Computed values

Q: What does DD-RSH-CAM with spin-orbit coupling give for cesium tellurium iodide (No. 225) (structure relaxed with r2SCAN+rVV10)?
A: The calculated direct band gap is 2.39 eV.